{"compound": "monoclinic HfO2(-111) hydroxylated to 2.3 bridged and 2.3 terminal OH groups/nm²", "system": "C atom (bonded to H and 2 C; one of 3 alike) of intact adsorbed pyridine, surface coverage 0.76 nm⁻²", "method": "PBEsol ΔSCF on r²SCAN+rVV10 geometries", "remark": "not checked against measurements", "C 1s core-level shift relative to C bonded to H and 2 C in gas-phase pyridine, averaged over 3 such atoms [eV]": -0.09}
{"compound": "low-cristobalite SiO2 (101) facet carrying trimethylsilyloxy groups at 2.4/nm² and OH at 2.4/nm²", "system": "C atom (in a molecule with no bond to the surface; bonded to 3 H and C; C-C 1.53 Å) of intact adsorbed 2,2,6,6-tetramethyl-3,5-heptanedione (enol), surface coverage 0.61 nm⁻²", "method": "HSE06 ΔSCF on r²SCAN+rVV10 geometries", "remark": "not checked against measurements; one of several forms of this termination", "core-level C 1s binding-energy shift (relative to C bonded to 3 H and C in gaseous Hthd, a mean over 3 such atoms) [eV]": -0.86}